Computed values

According to r2SCAN+rVV10, BaMnP2Se8 [P-3] has a shortest P–Se bond length of 2.16 Å, a shortest Mn–Se bond length of 2.49 Å and a shortest Ba–Se bond length of 3.55 Å.
At the r²SCAN level, ScFe6Ge4 (scandium iron germanide) [R-3m] shows a closest Fe–Fe contact distance of 2.48 Å, a shortest Fe–Ge bond length of 2.49 Å and a shortest Sc–Ge bond length of 2.61 Å.
At the r²SCAN level, the Ag-Al compound Ag5Al7 [Pmm2] shows a shortest Ag–Al bond length of 2.76 Å and a closest Al–Al contact distance of 2.83 Å.
According to r²SCAN, the Ba-Ni-Al compound BaNi6Al12 [R-3m] has a shortest Ni–Al bond length of 2.36 Å and a shortest Ba–Al bond length of 3.35 Å.
According to r2SCAN+rVV10, USn4Se7 (uranium tin selenide) [Cm] has a shortest Sn–Se bond length of 2.64 Å and a shortest U–Se bond length of 2.77 Å.
According to r2SCAN+rVV10, RbNdSnBr6 [P312] has a shortest Nd–Br bond length of 2.90 Å, a shortest Sn–Br bond length of 2.97 Å and a shortest Rb–Br bond length of 3.38 Å.
At the r²SCAN level, Hf6Zn7 [R-3m] shows a closest Zn–Zn contact distance of 2.57 Å, a closest Hf–Hf contact distance of 2.72 Å and a shortest Hf–Zn bond length of 2.91 Å.
At the r²SCAN level, V2W2Mo3 [C2/m] shows a shortest W–Mo bond length of 2.66 Å, a closest Mo–Mo contact distance of 2.68 Å and a shortest V–Mo bond length of 2.68 Å.
At the r2SCAN+rVV10 level, Rb2UO2S2 [C2/m] shows a shortest U–O bond length of 1.83 Å, a shortest U–S bond length of 2.72 Å and a shortest Rb–O bond length of 2.85 Å.
According to r²SCAN, the Sc-Co-Al compound ScCo2Al [P4/mmm] has a shortest Co–Al bond length of 2.58 Å and a shortest Sc–Co bond length of 2.58 Å.
According to r²SCAN, Rb4Au7Sn2 [R-3m] has a shortest Au–Sn bond length of 2.62 Å, a closest Au–Au contact distance of 2.76 Å and a shortest Rb–Au bond length of 3.61 Å.
According to r2SCAN+U, FeBPO4(OH)2 [P3221] has a shortest H–O bond length of 0.97 Å, a shortest B–O bond length of 1.45 Å, a shortest P–O bond length of 1.52 Å and a shortest Fe–O bond length of 2.09 Å.
According to r²SCAN, Ca3Au4Zn4 [Immm] has a shortest Au–Zn bond length of 2.53 Å and a shortest Ca–Au bond length of 3.17 Å.
According to r2SCAN+rVV10, C26H22N6S8 [P-1] has a shortest C–H bond length of 1.09 Å, a shortest C–N bond length of 1.16 Å, a closest C–C contact distance of 1.35 Å and a shortest C–S bond length of 1.67 Å.
At the r2SCAN+rVV10 level, Sr2GaGeP [P21/m] shows a shortest Ga–P bond length of 2.28 Å, a shortest Ga–Ge bond length of 2.51 Å and a shortest Sr–P bond length of 2.93 Å.
According to r2SCAN+U, Ca3Fe2W2O12 (calcium iron tungsten oxide) [R3m] has a shortest W–O bond length of 1.84 Å, a shortest Fe–O bond length of 1.91 Å and a shortest Ca–O bond length of 2.45 Å.
At the r²SCAN level, NaTlTiF6 (sodium thallium titanium fluoride) [P312] shows a shortest Ti–F bond length of 1.88 Å, a shortest Na–F bond length of 2.28 Å and a shortest Tl–F bond length of 2.80 Å.
According to r2SCAN+U, alpha-manganese pyrovanadate [P-1] has a shortest V–O bond length of 1.65 Å and a shortest Mn–O bond length of 2.01 Å.
At the r²SCAN level, Na2HfSeS2 [C2/m] shows a shortest Hf–S bond length of 2.53 Å, a shortest Hf–Se bond length of 2.72 Å, a shortest Na–Se bond length of 2.78 Å and a shortest Na–S bond length of 2.79 Å.
At the r2SCAN+rVV10 level, CsAg2Sc3Te6 (cesium silver scandium telluride) [C2/m] shows a shortest Ag–Te bond length of 2.79 Å, a shortest Sc–Te bond length of 2.87 Å and a shortest Cs–Te bond length of 3.94 Å.
According to r²SCAN, AgAu5Sn6 [C2/m] has a shortest Au–Sn bond length of 2.82 Å and a shortest Ag–Sn bond length of 2.92 Å.
At the r2SCAN+U level, NaAcCoO4 (sodium actinium cobalt oxide) [P21/m] shows a shortest Co–O bond length of 1.78 Å, a shortest Na–O bond length of 2.24 Å and a shortest Ac–O bond length of 2.48 Å.
At the r²SCAN level, the Sc-Ni-Ga compound Sc6Ni5Ga [Cmmm] shows a shortest Sc–Ni bond length of 2.70 Å and a shortest Sc–Ga bond length of 2.79 Å.
According to r²SCAN, the Ni-Cu-Au compound NiCu6Au5 [Cmmm] has a shortest Cu–Au bond length of 2.58 Å and a shortest Ni–Cu bond length of 2.59 Å.
According to r²SCAN, La4SnGeO [Cmcm] has a shortest La–O bond length of 2.42 Å, a shortest La–Ge bond length of 3.16 Å and a shortest La–Sn bond length of 3.32 Å.
At the r²SCAN level, the Sc-Nb-Pt compound Sc3NbPt12 [P4/mmm] shows a shortest Nb–Pt bond length of 2.77 Å, a closest Pt–Pt contact distance of 2.77 Å and a shortest Sc–Pt bond length of 2.77 Å.
According to r²SCAN, Cu13MoSi3S16 [P-43n] has a shortest Si–S bond length of 2.15 Å, a shortest Mo–S bond length of 2.26 Å and a shortest Cu–S bond length of 2.27 Å.
At the r2SCAN+U level, Li3FeSiO5 [Pna21] shows a shortest Si–O bond length of 1.61 Å, a shortest Fe–O bond length of 1.85 Å and a shortest Li–O bond length of 1.89 Å.
According to r2SCAN+rVV10, C13H22N2O [P-1] has a shortest H–N bond length of 1.02 Å, a shortest C–H bond length of 1.09 Å, a shortest C–O bond length of 1.24 Å and a shortest C–N bond length of 1.33 Å.
According to r2SCAN+rVV10, ordered Cs1.5Rb0.5AgSb [Pm] has a shortest Ag–Sb bond length of 2.69 Å, a shortest Cs–Sb bond length of 3.80 Å, a shortest Cs–Rb bond length of 3.82 Å, a shortest Rb–Sb bond length of 3.82 Å and a shortest Cs–Ag bond length of 3.86 Å.
According to r²SCAN, Mn5Co6Sb (manganese cobalt antimonide) [Immm] has a shortest Mn–Co bond length of 2.44 Å and a shortest Co–Sb bond length of 2.54 Å.
According to r2SCAN+rVV10, TbDyAg2Te4 (terbium dysprosium silver telluride) [Cmm2] has a shortest Ag–Te bond length of 2.89 Å, a shortest Dy–Te bond length of 3.01 Å and a shortest Tb–Te bond length of 3.02 Å.